Simulation summary

Ni6Cd2HgPb3 in P-6m2 by PET-OMat-S (machine-learned potential) -> shear modulus (Hill average) 39.03 GPa, Young's modulus (Hill average) 102.9 GPa, elastic constant C11 158.8 GPa, elastic constant C12 75.17 GPa, elastic constant C13 55.85 GPa, elastic constant C33 157.6 GPa
Mg8ZnCdO10 (magnesium zinc cadmium oxide) in C2/m, #12 by MACE-MPA-0 (machine-learned potential) -> shear modulus (Hill average) 92.14 GPa, Young's modulus (Hill average) 228.5 GPa, highest zone-centre vibration of the computed cell 576.7 cm⁻¹, energy of mixing from Mg4ZnO5 and Mg4CdO5 in the Immm structure 1.445 meV/atom, Poisson's ratio (Hill average) 0.240, longitudinal speed of sound in a polycrystal 7.860 km/s
In4AlGa3P8 (indium aluminum gallium phosphide) in P3m1, #156 by MACE-MPA-0 (machine-learned potential) -> shear modulus (Hill average) 34.48 GPa, Young's modulus (Hill average) 89.32 GPa, elastic constant C11 121.3 GPa, elastic constant C12 57.05 GPa, elastic constant C13 41.10 GPa, elastic constant C33 133.5 GPa
InGaAlAs3 (indium gallium aluminum arsenide) in Cm, #8 by PET-OMAD-S+D3(BJ) (machine-learned potential) -> shear modulus (Hill average) 30.72 GPa, Young's modulus (Hill average) 79.80 GPa
In3GaSb4 in Pm by PET-OMat-S (machine-learned potential) -> shear modulus (Hill average) 19.44 GPa, Young's modulus (Hill average) 49.56 GPa, highest zone-centre vibration of the computed cell 185.0 cm⁻¹
InGa4As5 in I-4 by PET-MAD-S 1.6+D3(BJ) (machine-learned potential) -> shear modulus (Hill average) 37.43 GPa, Young's modulus (Hill average) 93.70 GPa, elastic constant C11 105.0 GPa, elastic constant C12 37.22 GPa, elastic constant C13 46.27 GPa, elastic constant C33 96.75 GPa
MgCd4S4Te in I-4m2 by PET-OMat-S+D3(BJ) (machine-learned potential) -> shear modulus (Hill average) 14.26 GPa, Young's modulus (Hill average) 39.33 GPa, elastic constant C11 81.92 GPa, elastic constant C12 35.61 GPa, elastic constant C13 48.64 GPa, elastic constant C33 59.38 GPa
LiCuO2 (lithium copper oxide) in C2/m, #12 by r²SCAN+D3(BJ)-ATM -> shear modulus (Hill average) 51.61 GPa, Young's modulus (Hill average) 131.3 GPa, Poisson's ratio (Hill average) 0.272, longitudinal speed of sound in a polycrystal 5.952 km/s, transverse speed of sound in a polycrystal 3.331 km/s, elastic Debye temperature 527.8 K